Simulation summary

According to HSE, Pt<sub>Si</sub> in 4H-silicon carbide [P6<sub>3</sub>mc] (4H polytype, charge +1, spin 1/2, on the hexagonal site of Si, about Cs symmetry, nucleus: Pt with 4 C at 2.01 to 2.07 Å, part of the defect and with the most spin) (remark: transition-metal guests' couplings missed their lab check; much of the isotropic part may be the PAW potential's error; the orbital term is left out, and may be large) has a ¹⁹⁵Pt hyperfine A-tensor eigenvalue closest to zero of 62.9 MHz, a ¹⁹⁵Pt principal hyperfine coupling constant (second largest in magnitude) of -913 MHz, a largest-magnitude principal value of the ¹⁹⁵Pt hyperfine tensor of -1045 MHz and a core-polarization contribution to the isotropic ¹⁹⁵Pt hyperfine coupling of -377 MHz.
At the HSE06 on r²SCAN+rVV10 geometries level, Sr:ZrO<sub>2</sub>, tetragonal P42/nmc, 3.12% cation-site substitution with 1.56% compensating and 3.12% additional uncompensated O-site vacancies (stress-free, one quasi-random Zr31SrO61 cell) (remark: not checked against measurements) shows a calculated bandgap energy (counting any defect levels) of 1.99 eV.
According to r²SCAN, a Zn atom (bonded to 4 O; 3.02 Å from the defect) at an O vacancy (charge +2; the missing O was bonded to 2 In and 1 Zn; nearest metals In at 2.1 Å, Zn at 2.4 Å, In at 3.0 Å, Zn at 3.0 Å and In at 3.2 Å) in indium zinc oxide (amorphous, 2 In per 1 Zn) (remark: not checked against measurements; a learned potential made the glass; includes a lasting rearrangement of the glass; without the cell's charged background, about 0.2 eV higher per unit of positive charge; with the core hole its sign may differ) has a Zn 1s BE shift (initial state only) vs. mean Zn BE of the defect-free film of 0.18 eV and a ΔE<sub>B</sub>(Zn 1s, initial state) with respect to the same site in the defect-free cell of -0.07 eV.
According to HSE06 on r²SCAN+rVV10 geometries, polar orthorhombic (Pca21) Hf0.5Zr0.5O2 with Ba on 6.25% of the cation sites and compensating vacancies on 3.12% of the O sites ((111) film at 0% biaxial strain, one quasi-random Hf15Zr15Ba2O62 cell, lowest unconstrained path found for polarization reversal in 32 formula units) has a calculated bandgap energy (at the transition state) of 5.44 eV.
According to r²SCAN with HSE06 band edges, Co on Sc's site in cubic Sc2O3 [Ia-3] (on the 8a site with 6 O neighbours at a mean 2.12 Å) (remark: such peaks were too low in GaN; this method missed its lab check on levels) has a vertical emission energy for radiative electron capture by the +1 state of 3.46 eV.
According to r²SCAN, the Cu(111)/Si-terminated 3C-SiC(111) coincidence interface containing Hf (substituting on the most compressed Cu site, one solute atom per 0.72 nm², matched at 13:9 surface cells, rotated by 13.9°, SiC strained by -1.4% and -1.4%) (remark: not checked against measurements; an idealized interface, with no sites tried inside the SiC) has a segregation energy from substitutional solution in bulk copper (negative when the solute is bound) of -0.02 eV.
At the r²SCAN ΔSCF on r²SCAN+rVV10 geometries level, a C atom (in C3H9O3Si; bonded to 3 H and Si; one of 2 alike) of the adsorbed product of the step O-SiMe3* + O3 → O-SiMe2(CH2-OOOH)* (earlier: SiMe3(NMe2) binds at O-H and loses NMe2 as HNMe2) on α-cristobalite SiO2(101) with 4.9 single silanols per nm² (coverage 0.61 per nm²) (remark: not checked against measurements; the product may have lower forms) shows a C 1s core-level shift (CLS) from the C site with 3 H and one Si as nearest neighbors in an isolated DMATMS molecule of 0.02 eV.
According to RPBE-D3//r²SCAN+rVV10, adsorbed NF<sub>3</sub> on clean InP(110) (coverage 0.68 per nm², reacted: split into N (on In and P), 2 × F (on P) and F (on In), 3 F-N bonds opened) (remark: the same calculation in r2SCAN+rVV10 missed its lab check; other products may be lower) has a reactive chemisorption energy, gas-phase reference (negative = exothermic) of -7.43 eV.
At the ωB97M-V/SMD//B3LYP-D4 level, the third transition state of the In-O bond rupture mechanism in the wet etching of In<sub>2</sub>O<sub>3</sub> by aqueous HF<sub>2</sub>⁻ (cluster model In(OH)F(H<sub>2</sub>O)-OIn(OH)<sub>2</sub>(H<sub>2</sub>O)) (3 further explicit waters, etchant at 1 mol/L, a path on which the metal first binds the new group; at this point: In-O breaks) shows a Wiberg bond index (WBI) for the In-O bond to the departing group of 0.05, a partial charge on the central In from IAO population analysis of 1.64 e and an IAO charge on the leaving O of -0.94 e.
According to HISS, V_O in amorphous In-Ga-Zn-O (In:Ga:Zn = 2:1:2 at. ratio) (Fermi level at the conduction band minimum, against ½O2) (remark: a learned potential made the glass; not checked against measurements) has a σ(E<sub>f</sub>) over sites, q = +2 of 0.64 eV.
According to rev-vdW-DF2, SiH<sub>3</sub>N(CH<sub>3</sub>)<sub>2</sub> adsorbed on Si-terminated TaSi<sub>2</sub>(10-12) with 11.8 × 10¹⁴ atoms/cm² of predeposited Si (1.53 nm² cell) has a shortest N–Si bond length between adsorbate and surface of 1.99 Å, a d(C–N) in the adsorbate of 1.50 Å, a d(N–Si) in the adsorbate of 1.84 Å and a r<sub>max</sub>(Si–H), adsorbate-internal bonds of 1.49 Å.
At the LAK on r²SCAN geometries level, an In atom (bonded to 5 O; 3.96 Å from the defect) at an O vacancy with one H 2.4 Å away (charge -1; as H on metal; the missing O was bonded to 2 In and 2 Zn; the metals nearest to the vacant site are In at 1.8 Å, Zn at 2.2 Å, In at 2.4 Å, Zn at 2.4 Å and Zn at 3.5 Å) in amorphous In-Zn oxide (In:Zn = 1:2) (remark: such values missed their lab check, which had only other elements; a learned potential made the glass; it may ionize in a larger cell; metals trap two of the electrons, and in HSE06 such forms are almost never as stable as charge +1) shows a C_Q (e²qQ/h) of ¹¹⁵In of 282 MHz.
According to ωB97X-D3(BJ), the transition state for the gas-phase ligand-exchange reaction Ti(CH<sub>3</sub>)Cl<sub>3</sub> + Al(C<sub>2</sub>H<sub>5</sub>)<sub>3</sub> → Ti(C<sub>2</sub>H<sub>5</sub>)Cl<sub>3</sub> + Al(C<sub>2</sub>H<sub>5</sub>)<sub>2</sub>(CH<sub>3</sub>) (singlet path, step 2 of 2) has an absolute frequency of the imaginary mode of 95 cm-1 and a net charge of the first reactant fragment from Hirshfeld population analysis of -0.10 e.
At the RPBE//rev-vdW-DF2 level, adsorbed N(CH<sub>3</sub>)<sub>2</sub> → adsorbed CH<sub>3</sub>NCH<sub>2</sub> + adsorbed H on η2-CuAl(001) with Al/Cu termination, lattice axes labelled so that b < c < a (remark: not checked against measurements) shows a reaction energy for separately adsorbed reactants and products of 0.24 eV.
According to LAK on r²SCAN geometries, an In atom (neighbours O at 2.06, 2.09, 2.16, 2.16 and 2.19 Å; nearest metal Zn at 2.99 Å; 4.42 Å from the defect) at an O vacancy with one H 3.0 Å away (charge 0; as H on metal; the missing O was bonded to 2 In and 2 Zn; the metals nearest to the vacant site are In at 1.8 Å, Zn at 2.1 Å, Zn at 2.1 Å, Zn at 2.5 Å and Zn at 3.4 Å) in amorphous indium gallium zinc oxide with an atomic ratio of In:Ga:Zn = 2:1:3 (remark: a learned potential made the glass; the structure isn't a minimum in HSE06; this form is never the stable one in HSE06) has a spin-up minus spin-down s-electron count in the atomic PAW sphere of 0.003 electrons, a p-projected spin density integrated over the atomic PAW sphere of 0.002 electrons and a d-projected spin population within the atomic PAW sphere of 0.001 electrons.
According to binary-encounter-Bethe (BEB) theory on G0W0 levels//ωB97X-D3(BJ), gaseous ZnMe(NC4H8) (name: methyl(pyrrolidino)zinc) (remark: not checked against measurements) has an electron-impact total ionization cross section (TICS) at 8 eV of 0.0538 Å², an electron-impact total ionization cross section (TICS) at 10 eV of 0.436 Å², an electron-impact total ionization cross section (TICS) at 12 eV of 1.10 Å², an electron-impact total ionization cross section (TICS) at 15 eV of 3.25 Å², an electron-impact total ionization cross section (TICS) at 20 eV of 7.33 Å² and an electron-impact total ionization cross section (TICS) at 30 eV of 13.3 Å².
At the harmonic transition-state theory on rev-vdW-DF2 level, *H<sub>2</sub>O<sub>2</sub> → *OOH + *H on CH<sub>2</sub>CHCH<sub>2</sub>*-precovered Ir(111), 2.9 CH<sub>2</sub>CHCH<sub>2</sub>* nm⁻² (1.03 nm² cell) (remark: this method missed its lab check on clean surfaces' barriers; any barrier to entering the layer is left out) shows a log₁₀ of the reaction probability per gas-surface collision at 300 °C, without blocking by the layer of -1.2.
According to RPBE on rescaled r²SCAN geometries, one helium atom introduced into the amorphous Ti<sub>37</sub>Al<sub>27</sub>C<sub>36</sub> structure (in one cell, at the highest saddle of the easiest endless path, with nearby atoms Al 2.14, Al 2.15, Al 2.20, C 2.24, C 2.35, Ti 2.51, Ti 2.53, Ti 2.95, Ti 3.17, Ti 3.20 Å away, without zero-point energy) (remark: not checked against measurements; a site's energy may be too low, if the glass itself settled; a cell of the glass isn't fully settled; the settled glass's own saddles weren't calculated, which makes the barrier unsure; a most stable site has a host atom moved to another place, and a lower one may have been missed; for H in metallic glasses such barriers are mostly above the measured ones; a learned potential made the glass) has a diffusion energy barrier of 1.14 eV.
At the HSE level, Mn<sub>i</sub> in polar orthorhombic hafnium oxide [Pca2<sub>1</sub>] (remark: this charge state isn't settled) shows a closest manganese–oxygen distance, charge state -1 of 1.96 Å, a closest manganese–oxygen distance, charge state -2 of 1.95 Å and a closest manganese–oxygen distance, charge state -3 of 1.96 Å.
At the GGA-PBEsol level, randomly placed W atoms on Ti sites in TiN [Fm-3m] (2.9 per 100 lattice sites, or 6% of the Ti sites) shows a g(E<sub>F</sub>), electronic density of states per atom at the Fermi level of 0.40 states/(eV atom).
According to r²SCAN, a C dangling bond (backed by three Si, a C adatom over a second-layer C) with added NH2 near the interface of SiO2 on the polar faces of 4H-SiC (0.4 Å into the amorphous SiO2 from interface 1, the Si face, (0001), of 4H-SiC against SiO2) (remark: one site in one model; shallow levels aren't counted; a lower structure may be missing; the passivant also bonds to other atoms; the defect moves or rebonds away from this site; its depth differs with its charge) has an equilibrium defect charge at E<sub>F</sub> − E<sub>V</sub> = 0, referenced to the 4H-SiC valence band of 2 e and a stable charge state at the CBM of 4H-SiC of 0.00 e.
According to r²SCAN+rVV10, a single Mo adatom at a close-packed step of Nb(110) (remark: this method missed its lab check on barriers; the adatom is metastable, as it's lower once it enters or rearranges the surface; the slab's magnetism may be an artefact) has an activation energy for adatom hopping on the upper terrace of 0.372 eV, an activation energy for adatom hopping along the foot of the step of 0.369 eV, a step-edge crossing barrier for a downward hop, referenced to the adatom at the upper edge of 1.654 eV, an additional step-edge barrier for hopping down, taken as descent saddle energy minus terrace saddle energy of 1.055 eV, an energy barrier for an adatom at the upper step edge to descend by exchange with a step-edge atom of 0.171 eV and a ΔE<sub>ES</sub> for the exchange mechanism, E<sub>TS</sub>(descent) − E<sub>TS</sub>(terrace) of -0.428 eV.
According to PBEsol on r²SCAN geometries, Ta<sub>i</sub> diffusion in orthorhombic titanium disilicide (TiSi<sub>2</sub>) [Fddd] (axes a < b < c) (remark: not checked against measurements) has an E<sub>int</sub> − E<sub>min</sub>, with E<sub>int</sub> for the true interstitial and E<sub>min</sub> for the lowest-energy form, on a host site of 0.53 eV.
At the r²SCAN+rVV10 level, the etch step (*N)2(*NH)Si(OH) + H2O(g) + H2O(g) → (*N)2Si(OH)2···*NH2 + H2O(g) (H2O adding across the Si-N back bond (to *NH), with a second H2O as the proton's relay) on NH<sub>2</sub>/NH-terminated a-Si<sub>3</sub>N<sub>4</sub> (4.3 NH<sub>2</sub> nm⁻², 4.3 NH nm⁻²) (at the Si that starts bonded to O at 1.64, N at 1.71, N at 1.79 and N at 1.86 Å, 1.16 nm² cell) (remark: one patch of a glass that a learned potential made; one site of one small amorphous model; other bonds change too; the surface is metastable, as it has a lower form) shows a transition-state shift in the cell's outward dipole moment, referenced to the surface before the step of -0.12 e Å, a TS Hirshfeld charge (reacting Si atom) of 0.55 e and a TS Hirshfeld charge (reacting N atom) of -0.20 e.